Computed values

crystal & system & method & remark & result \\
\hline
α-cristobalite SiO2(101) with 4.9 single silanols per nm² & etch step (*O)3ZrF + HF(g) + H2O(g) → (*O)2ZrF2···*OH + H2O(g) (HF adding across the Zr-O back bond, with H2O as the proton's relay; Zr in place of the reacting Si atom), 1.63 nm² cell & HSE06-D3(BJ)//r²SCAN+rVV10 with a CCSD(T) cluster correction & not checked against measurements & reaction energy (from the separated reactants to the separated products) -0.92 eV; reaction energy (from the separated reactants to the adsorbed products, before desorption) -1.69 eV \\
clean (0001) surface of ruthenium & N atom (bonded to 2 C and Zr, and to Ru of the surface; one of 3 alike) of intact adsorbed ZrCp(NMe2)3, coverage 0.99 per nm² & PBEsol ΔSCF on r²SCAN+rVV10 geometries & its lab check passed, but had no case like this & core-level N 1s binding energy (from the Fermi level, calibrated to one measured line) 399.00 eV \\